Simulation summary

With r²SCAN, we obtain for a neutral selenium-on-bismuth antisite defect (SeBi) (site 2 of 2) in monoclinic Bi2Se3 (bismuth triselenide) [P21/m] (40-atom cell, Se-rich growth conditions) a formation enthalpy of 1.12 eV. Calculations on monoclinic Ti4CO5 [C2/m] with MACE-MPA-0 (machine-learned potential) yield a Voigt–Reuss–Hill shear modulus of 76.83 GPa, a modulus of elasticity (Hill average) of 195.9 GPa, a Poisson's ratio (Hill) of 0.275, a v_L (polycrystal) of 7.612 km s⁻¹, an aggregate shear-wave velocity V_S of 4.241 km s⁻¹ and a Debye temperature Θ_D from the average sound velocity of 631.8 K. Calculations on monoclinic In3GaTeSeS2 [Pm] with PET-OMAD-S+D3(BJ) (machine-learned potential) (remark: doubtful: it relaxed to a cell whose proportions differ from the given one's by over 8%) yield an E_form of -0.46 eV per atom. Calculations on the (11-20) surface of Au2Sb [P63/mmc] (10.4 Å film) with PBEsol yield a work function φ of 4.78 eV. With HISS, we obtain for the (100) surface of orthorhombic TaNb2Ru5 [Pbam] (13.5 Å thick) (remark: doubtful: it includes the strain energy of another functional's geometry) a surface energy γ of 3.37 J m-2. Calculations on a lead-on-gallium substitution (PbGa) in cubic NaIn2GaF6 [Fm-3m] (site fraction 1/4) with PBEsol yield a substitutional energy of 2.58 eV. With HSE06, we obtain for P substituting for C in Rb2HgC4N4 [Fd-3m] (1 in 16) a calculated widest gap in the density of states around E_F of 3.075 eV, a calculated HOMO-LUMO energy gap ΔE_HL of 1.862 eV, a net spin magnetic moment per cell of 1 μB and a maximum local spin moment of 0.300 μB. With PBEsol, we obtain for a thin (010)-oriented layer of IrTe5 (approximately 8 Å thick) a unit cell dimension a of 7.661 angstrom, a unit-cell parameter b of 12.52 angstrom, an average nearest-neighbour interatomic distance of 2.641 angstrom and a geometric thickness (center to center of the outermost atoms) of 6.330 angstrom. Calculations on a ruthenium-on-silicon substitution (RuSi) in 1T-silicon ditelluride (site fraction 1/9) with r²SCAN (remark: doubtful: it includes the strain energy of another functional's geometry) yield a substitutional energy of -1.25 eV. With PBEsol, we obtain for a calcium-on-barium substitution (CaBa) (next to 3 Ba, 12 Mg and 1 Sr) in trigonal Ba3SrMg8 [P3m1] (site fraction 1/9) a substitutional energy of 0.02 eV. With LDA, we obtain for a phosphorus-on-antimony substitution (PSb) in cubic RbKNaSb [F-43m] (site fraction 1/8) (remark: doubtful: it includes the strain energy of another functional's geometry) a substitutional energy of 0.86 eV. With AM05, we obtain for a neutral titanium-on-gold antisite defect (TiAu) in cubic Ti6PtAu [Pm-3] (calculated in a cell of 32 atoms) a mean density of states in a window of roughly ±0.4 eV centred on E_F of 1.327 states/eV per atom. With optB88-vdW+U, we obtain for orthorhombic CaZnSO [Pmm2] (remark: doubtful) a hole effective mass (harmonic mean over directions) of 0.681 m_e. Calculations on triclinic PbGeSi14C4 [P1] with r²SCAN yield an average distance from Pb to its 4 nearest neighbors of 2.415 angstrom. Calculations on the (010) surface of monoclinic CoMnS3 [P21/m] (9.8 Å thick) with PBEsol (remark: doubtful) yield a magnetic moment per atom of 0.23 μB per atom. Calculations on a neutral Ag vacancy (site 2 of 3) in Ag2SnSe3 [Fdd2] (24-atom cell, from the pure elements) with HSE06 (remark: doubtful: it includes the strain energy of another functional's geometry) yield a formation enthalpy of 0.92 eV. Calculations on a thin (10-10)-oriented layer of Hf2Ni4ZnGa (thickness ≈ 10 Å, Pt substituted for the outermost Ni) with r²SCAN (remark: doubtful) yield a mean density of states in a window of roughly ±0.2 eV centred on E_F of 0.425 states/eV per atom. Calculations on a neutral vacancy on the tin sublattice (VSn) (next to 5 S and 1 Te) in a sheet of Sn2S3Te (calculated in a cell of 36 atoms) with HSE06 (remark: doubtful) yield a calculated widest gap in the density of states around E_F of 0.872 eV. Calculations on a neutral Mo-on-Rh antisite in Mo2IrRh [Pmm2] (32-atom cell) with r2SCAN+SOC yield a mean density of states in a window of roughly ±0.4 eV centred on E_F of 0.797 states/eV per atom. Calculations on monoclinic Fe5Ga [C2/m] with HSE06 yield a calculated VBM–CBM gap of 0.00 eV. With GW (G0W0 from r2SCAN), we obtain for orthorhombic ScIn2AlN4 [Amm2] a calculated widest gap in the density of states around E_F of 2.163 eV and a calculated HOMO-LUMO energy gap ΔE_HL of 2.163 eV. Calculations on the (001) surface of monoclinic W3GaAl3Ge2 [C2] (20.0 Å thick) with r2SCAN+SOC yield a work function φ of 4.38 eV. With RS-DDH, we obtain for In3Al5N8 [Cm] a calculated widest gap in the density of states around E_F of 3.163 eV and a calculated HOMO-LUMO energy gap ΔE_HL of 3.163 eV. Calculations on tetragonal SrHN [I4mm] with PET-OMAD-S (machine-learned potential) yield an E_form of -0.76 eV per atom.